First-principles data

| crystal | space group | functional | remark | result |
|---|---|---|---|---|
| NaScPd6O8 | Pm-3 | SevenNet-l3i5 (machine-learned potential) | - | vL (polycrystal) 5.152 km s⁻¹; speed of sound (shear waves, polycrystal) 2.105 km s⁻¹; θD from the mean sound velocity 308.8 K |
| GaAl2P3 | P3m1 | GW (G0W0@PBE) | - | theoretical smallest direct gap 2.763 eV |
| MgSnP2 | P3m1 | revPBE | without LO-TO splitting | highest-frequency Γ mode without LO–TO splitting 377 cm⁻¹ |
| Ga2YBN4 | Cm | PBE | - | theoretical smallest direct gap 1.547 eV |